According to r²SCAN, mode I cleavage on (111) in TiO₂ (titanium(IV) oxide) in #136 (rutile-type structure, a corrugated cut whose sides interlock by 0.24 Å, with O outermost on both sides) (remark: this cut was chosen for its relaxed work, and a flat one may break fewer bonds) has a broken-bond density of 21.0 per nm².
At the r²SCAN level, mode I cleavage on (111) in BeTe (beryllium telluride) in #216 (cut between atomic planes 2.45 Å apart, with Be outermost on one side and Te on the other) shows a broken-bond density of 7.2 per nm² and a constrained (uniaxial-strain) modulus M normal to the plane of 129 GPa.
At the r²SCAN level, mode I cleavage on (0001) in Re (rhenium) in #194 (cut between atomic planes 2.23 Å apart) (remark: in r2SCAN the structure is unstable, or nearly so, even before it's strained) shows a broken-bond density of 45.6 per nm² and a constrained (uniaxial-strain) modulus M normal to the plane of 707 GPa.